Computed values

r2SCAN gives an isolated sheet of ordered ZrSe0.25S1.75 an electron affinity χ of 5.25 eV.
PBE predicts that the (10-10) ordered W0.5Mo0.5C surface (space group P-3m1) (7.6 Å thick layer) has an E_vac − EF of 4.65 eV.
PW91 predicts that a neutral lithium interstitial defect (Li_i) in ordered NaBr0.5Cl0.5 (space group P4/mmm) (32-atom host supercell, chemical potentials taken from the elemental phases) has a ΔEf of 1.57 eV.
r2SCAN predicts that C1 N3 Ti8 (space group Cmmm) has a DOS within ~0.4 eV of EF of 0.477 states/eV per atom.